Simulation summary

| Formula | System | Method | N 2p contribution to the orbital occupied by the extra electron in the rearranged anion [%] | C 2p contribution to the orbital occupied by the extra electron in the rearranged anion [%] | Sc 3d contribution to the orbital occupied by the extra electron in the rearranged anion [%] | C 2s contribution to the orbital occupied by the extra electron in the rearranged anion [%] | Cl 3p contribution to the orbital occupied by the extra electron in the rearranged anion [%] | Contribution from outside the free atoms' occupied shells to the added electron's orbital in the rearranged anion [%] |
|---|---|---|---|---|---|---|---|---|
| gaseous ScCl3(NCMe) | name: (acetonitrile)trichloroscandium | ωB97M-V//ωB97X-D3(BJ) | 35 | 25 | 13 | 6 | 6 | 11 |